First-principles data

Q: What does HSE06 on r2SCAN geometries give for a Zn atom (bonded to 3 O and 1 H; to 4 O without the defect; 1.75 Å from the defect) at an O vacancy holding one H (charge -1; as H on metal; the missing O was bonded to 1 In and 3 Zn; nearest metals Zn at 1.7 Å, Zn at 1.9 Å, Zn at 2.6 Å, In at 3.1 Å and Ga at 3.3 Å) in amorphous-phase InGaZnO4 (remark: such values missed their lab check; a learned potential made the glass; metals trap two of the electrons, and in HSE06 such forms are almost never as stable as charge +1)?
A: The ⁶⁷Zn quadrupole coupling C_Q (eQV_zz/h) is 24.0 MHz.